First-principles data

We ran r²SCAN on the 57Fe Mössbauer spectrum of Li4FeH6 (R-3c) and found that its Fe Mössbauer isomer shift with respect to α-iron is 0.07 mm/s, its nuclear quadrupole splitting of Fe is 0.20 mm/s, its electric field gradient (EFG) V_zz at iron nuclei is 1.19 ×10²¹ V/m² and its electric field gradient asymmetry η at the iron nucleus is 0.00.

When the 57Fe Mössbauer parameters of Cu2FeLa6 (P2_1/c) is calculated with r²SCAN, the Fe Mössbauer isomer shift with respect to α-iron is -0.70 mm/s, the nuclear quadrupole splitting of Fe is -0.75 mm/s, the electric field gradient (EFG) V_zz at iron nuclei is -4.46 ×10²¹ V/m² and the electric field gradient asymmetry η at the iron nucleus is 0.24.